Simulation summary

Calculations on In$_{2}$Ca$_{3}$As$_{4}$ (space group No. 12) with r²SCAN yield an average electron effective mass of 0.32 m₀.
With vdW-DF3-opt2, we obtain for Ga$_{2}$In$_{5}$Sb$_{3}$As$_{4}$ (space group No. 160) a calculated E$_{g}$ of 0.00 eV.